Calculated properties

Pd2ZrIn in P63/mmc by r²SCAN => interband ε2 (3 eV) 16, interband ε2 (5 eV) 6.9
Ba2PtAgZn in P21/m by r²SCAN => interband ε2 (0.5 eV) 52, interband ε2 (0.75 eV) 37, interband ε2 (1 eV) 27, interband ε2 (1.25 eV) 19, interband ε2 (1.5 eV) 19, interband ε2 (2 eV) 10
PtCuGa in P3m1 by r²SCAN => interband ε2 (3 eV) 9.0, interband ε2 (5 eV) 8.4
SrAg5Zn7 in Imm2 by r²SCAN => interband ε2 (3 eV) 5.2, interband ε2 (5 eV) 4.3